Simulation summary

Zr2FeRu (space group Fm-3m); r2SCAN meta-GGA; calculated energy gap: 0.00 eV
BiCoTh (space group F-43m); r2SCAN meta-GGA; calculated energy gap: 0.74 eV
SrY2H8 (space group Immm); HSE06 hybrid DFT; calculated energy gap: 1.70 eV
PbLi2K2O4 (space group C2/m); HSE06 hybrid DFT; calculated energy gap: 3.02 eV
PdY4Se3 (space group Cmmm); HSE06 hybrid DFT; calculated energy gap: 0.00 eV
TaLiO3 (space group P4mm); HSE06 hybrid DFT; calculated energy gap: 3.82 eV; vs lab value: TaLiO3 (R3c): band gap = 4.8 eV
Cs2TeCl4F2 (space group I4/mmm); HSE06 hybrid DFT; calculated energy gap: 3.43 eV
MnCs4As2Cl12 (space group R-3m); HSE06 hybrid DFT; calculated energy gap: 3.34 eV
NbLiTe3O12 (space group P2); HSE06 hybrid DFT; calculated energy gap: 3.64 eV
Sr2OCN2 (space group R-3m); HSE06 hybrid DFT; calculated energy gap: 4.91 eV
AgSr4 (space group Fdd2); r2SCAN meta-GGA; calculated energy gap: 0.00 eV
Na2Ag2CuCl6 (space group C2/m); HSE06 hybrid DFT; calculated energy gap: 1.70 eV
W3Bi17O34 (space group P1); HSE06 hybrid DFT; calculated energy gap: 1.60 eV
Pb7Cl2F12 (space group P-6); HSE06 hybrid DFT; calculated energy gap: 5.39 eV
NiInZrSe3 (space group Cmcm); HSE06 hybrid DFT; calculated energy gap: 0.46 eV
Fr2Rb2OAt2 (space group I4/mmm); HSE06 hybrid DFT; calculated energy gap: 1.78 eV
FeBiO3 (space group P4mm); GW (G0W0 from r2SCAN); calculated energy gap: 2.44 eV
ZnSr (space group Pm-3m); r2SCAN meta-GGA; calculated energy gap: 0.00 eV
Pt3Ni7 (space group Pmm2); HSE06 hybrid DFT; calculated energy gap: 0.00 eV
RuTiBaP2 (space group I-4m2); r2SCAN meta-GGA; calculated energy gap: 0.00 eV
TiSrRbF6 (space group Imma); HSE06 hybrid DFT; calculated energy gap: 3.27 eV
Ga2CuMg3 (space group Ibam); r2SCAN meta-GGA; calculated energy gap: 0.00 eV
TlCs5I6 (space group C2/m); r2SCAN+rVV10; calculated energy gap: 4.36 eV
Al2TlRbBr8 (space group R-3); HSE06 hybrid DFT; calculated energy gap: 5.04 eV